Computed values

Task: estimate the PBEsol on r²SCAN+rVV10 geometries result for perovskite BaTiO3 with 2 Na for Ba and 2 Nb for Ti in 8 formula units (one quasi-random cell, stress-free, space group Cm, pseudocubic axes a ≤ b ≤ c) (remark: not checked against measurements).
Answer: ⟨Z*aa⟩ of Ti 6.64 e, avg. Ti Born effective charge (BEC, bb component) 6.64 e, site-averaged BEC of Ti along c 5.61 e, ⟨Z*aa⟩ of Nb 8.12 e, avg. Nb Born effective charge (BEC, bb component) 8.12 e and site-averaged BEC of Nb along c 7.63 e